First-principles data

Sc2WO6 (P42/mnm) by r²SCAN (remark: without LO-TO splitting) → ω_max(Γ) 863 cm^-1
BeZnSi2N4 (I-4), absolute temperature 300 K by r²SCAN → cubic-to-harmonic force ratio in percent at classical thermal displacements 11, four-phonon percentage of the total scattering rate of heat-carrying phonons 2, 100 × κC/(κP + κC) 0.00
RuRhF6 (R-3), absolute temperature 600 K by r²SCAN → frequency ω at which the normalized cumulative κL of 100 nm grains reaches 50% 89 cm^-1, frequency ω at which the normalized cumulative κL of 100 nm grains reaches 90% 189 cm^-1
Bi2Ge3S6 (C2/m) by HSE06 with spin–orbit coupling → intrinsic electrical conductivity in the most conductive direction divided by the relaxation time at 300 K 0.00064 ×10¹⁸ per Ω m s, intrinsic electrical conductivity in the most conductive direction divided by the relaxation time at 600 K 0.086 ×10¹⁸ per Ω m s, intrinsic electrical conductivity in the most conductive direction divided by the relaxation time at 900 K 0.57 ×10¹⁸ per Ω m s, σ2/τ (undoped, 300 K) 0.00056 ×10¹⁸ per Ω m s, σ2/τ (undoped, 600 K) 0.059 ×10¹⁸ per Ω m s, σ2/τ (undoped, 900 K) 0.35 ×10¹⁸ per Ω m s